compound	symmetry	functional	electrons per atom (filled shells, La 5d)	band centre from the Fermi level (filled shells, La 5d) [eV]	electrons per atom (filled shells, La 4f)	band centre from the Fermi level (filled shells, La 4f) [eV]	electrons per atom (filled shells, Ir 5d)	band centre from the Fermi level (filled shells, Ir 5d) [eV]
La$_{2}$IrAl$_{3}$	No. 166	r2SCAN meta-GGA	2.4	-2.32	0.2	-1.49	8.0	-2.45